DFT results

| Compound | Space group | System | Functional | Remark | Result |
|---|---|---|---|---|---|
| rutile TiO2 | P42/mnm | O-site Br (Br_O), with 12.5% bromine | SCAN | - | net spin moment of the cell 0.991 μB; largest spin moment on one atom 0.389 μB |
| ordered Hf0.25Zr0.75O2 | I-42m | neutral Li interstitial (Li_i), supercell of 24 atoms | DFT-PBEsol | - | net spin moment of the cell 0.999 μB; largest spin moment on one atom 0.135 μB |
| CsGdTe4 | P4/nbm | neutral vacancy on the Gd sublattice (V_Gd), supercell of 24 atoms | DFT-HSE06 | doubtful: the k-mesh, or the interpolation on it, may be too coarse | net spin moment of the cell 19 μB |
| RbMnCl2Br | I4/mcm | neutral vacancy on the Rb sublattice (V_Rb), supercell of 40 atoms | DFT-r2SCAN | doubtful: the moment doesn't fit the electron count, so bands are partly filled on this k-mesh | net spin moment of the cell 0.746 μB; largest spin moment on one atom 4.498 μB |
| Np2Se5 | P42/nmc | neutral vacancy on the Se sublattice (V_Se) (4-fold site), supercell of 28 atoms | DFT-PBEsol | doubtful | net spin moment of the cell 28 μB |
| ordered Hg0.25Zn0.75S | Pmn21 | Zn-site Cu (Cu_Zn) (site 1 of 2), 1 in every 12 substituted | DFT-r2SCAN | - | net spin moment of the cell 0.948 μB; largest spin moment on one atom 0.364 μB |
| Rh7Ni | Fm-3m | neutral vacancy on the Rh sublattice (V_Rh) (next to 2 Ni and 10 Rh), supercell of 32 atoms | OFR2 | doubtful | net spin moment of the cell 8.122 μB |
| Cr2InS4 | I41/amd | Cr-site Mo (Mo_Cr), 1 in every 8 substituted | DFT-HSE06 | - | net spin moment of the cell 25.25 μB; largest spin moment on one atom 3.210 μB |
| zircon-type ScVO4 | I41/amd | vanadium-site Ga (Ga_V), 1 in every 8 substituted | LDA+U | - | net spin moment of the cell 2.002 μB; largest spin moment on one atom 0.275 μB |
| GaAl5P6 | R3 | Al-site Ni (Ni_Al) (site 2 of 3), 1 in every 20 substituted | DFT-r2SCAN | - | net spin moment of the cell 3 μB; largest spin moment on one atom 1.319 μB |
| L12 Ni3Fe | - | Ni-site Rh (Rh_Ni), 1 in every 24 substituted | DFT-HSE06 | doubtful | net spin moment of the cell 47.72 μB |
| ordered Mg1.5Zn0.5SnO4 | Imm2 | neutral Zn on the Sn site (Zn_Sn), supercell of 28 atoms | DFT-r2SCAN | - | net spin moment of the cell 2 μB; largest spin moment on one atom 0.330 μB |
| ZrMo2O8 | P-3m1 | Zn substituting for Mo, 25% Zn | DFT (LDA) | doubtful: the moment doesn't fit the electron count, so bands are partly filled on this k-mesh | net spin moment of the cell 2.492 μB; largest spin moment on one atom 0.609 μB |
| Mg2SiO4 | P-3m1 | Si-site Nb (Nb_Si), 1 in every 6 substituted | PBEsol+SOC | - | net spin moment of the cell 0.999 μB; largest spin moment on one atom 0.709 μB; largest orbital moment on one atom, in size 0.711 μB |
| BeZnTe2 | I-42d | Zn-site Ga (Ga_Zn), 1 in every 8 substituted | DFT-r2SCAN | doubtful | net spin moment of the cell 0.111 μB; largest spin moment on one atom 0.030 μB |
| ordered AlP0.25As0.25Sb0.5 | Amm2 | P-site Se (Se_P), 1 in every 4 substituted | PBEsol+D3(BJ) | doubtful | net spin moment of the cell 0.037 μB; largest spin moment on one atom 0.004 μB |
| BaSr2S3 | P-3m1 | neutral vacancy on the Ba sublattice (V_Ba), supercell of 24 atoms | DFT (LDA) | doubtful: the moment doesn't fit the electron count, so bands are partly filled on this k-mesh | net spin moment of the cell 1.641 μB; largest spin moment on one atom 0.113 μB |
| Mg2CdZnO4 | Pm | Ag substituting for Cd (site 1 of 2), 1 in 4 | r2SCAN+rVV10 | - | net spin moment of the cell 1 μB; largest spin moment on one atom 0.330 μB |
| Mg2GeO4 | I41/amd | Ge-site Mo (Mo_Ge), 1 in every 4 substituted | DFT-r2SCAN | - | net spin moment of the cell 2.002 μB; largest spin moment on one atom 1.605 μB |
| KMnSbCl6 | P312 | neutral native K interstitial (K_i), supercell of 27 atoms | DFT-PBEsol | - | net spin moment of the cell 14 μB; largest spin moment on one atom 4.372 μB |
| Gd2SCl4 | C2/c | neutral vacancy on the Cl sublattice (V_Cl) (next to 2 Gd), supercell of 28 atoms | DFT-PBEsol | - | net spin moment of the cell 55 μB; largest spin moment on one atom 6.853 μB |
| InCrS3 | - | S-site Sb (Sb_S) (next to 1 Cr and 2 In) in a sheet, 1 in every 12 substituted | vdW-DF-C09 | doubtful: the moment doesn't fit the electron count, so bands are partly filled on this k-mesh | net spin moment of the cell 12.33 μB; largest spin moment on one atom 3.165 μB |
| Cu2ZnSnS4 | I-42m | Ta substituting for Sn, 1 in 4 | PBEsol+U | doubtful | net spin moment of the cell 0.480 μB; largest spin moment on one atom 0.277 μB |
| L12 CrPt3 | Pm-3m | Cr-site Cu (Cu_Cr), 1 in every 8 substituted | HSE12s | doubtful | net spin moment of the cell 26.39 μB |